Computed values

PBEsol gives the band of the bend of OH bonded to Hf and Si (mixed with the Si-O stretch of OH bonded to Si; bend of OH bonded to Si; 2 modes per cell) at the reacting site before the step Hf-O-H* + Ti(OMe)4 → Hf-O-Ti(OMe)3* + MeOH (earlier: HfCl4 binds at O-H and loses Cl as HCl, then H2O replaces the grafted group's Cl with OH, releasing HCl (three times)) on α-cristobalite SiO2(101) with 4.9 single silanols per nm² (1.6 nm² cell) (remark: such values missed their lab check in r2SCAN+rVV10) a harmonic vibrational frequency (intensity-weighted average) of 973 1/cm.